When Ti4NbN5 (R-3m) (-0.75% uniaxial strain along [11-20]) is calculated with DFT-PBE, the unit-cell parameter c is 37.43 Å, the density is 6.012 g/cm^3, the average nearest-neighbour interatomic distance is 2.126 Å, the d_min(Ti–first shell) is 2.110 Å, the longest Ti bond length in the first coordination shell is 2.133 Å and the mean strain normal to the load axis is 0.193 %.
When Mg6SeTe5 (P3m1) is calculated with DFT-PBEsol (remark: doubtful), the unit-cell parameter c is 22.03 Å.
When BiNb2Ge2Sb (P4mm) (+1.6% biaxial strain in the (100) plane) is calculated with DFT-PBEsol, the unit-cell parameter c is 8.415 Å, the density is 9.314 g/cm^3, the average nearest-neighbour interatomic distance is 2.764 Å, the d_min(Ge–first shell) is 2.648 Å, the longest Ge bond length in the first coordination shell is 2.770 Å and the (100) out-of-plane strain is -1.179 %.
When Pb7S4Se3 (R-3m) ([11-20] axis strained uniaxially by -3%) is calculated with DFT-PBEsol, the unit-cell parameter c is 73.44 Å, the density is 8.139 g/cm^3, the average nearest-neighbour interatomic distance is 2.962 Å, the d_min(S–first shell) is 2.936 Å, the longest S bond length in the first coordination shell is 2.966 Å and the mean strain normal to the load axis is 0.981 %.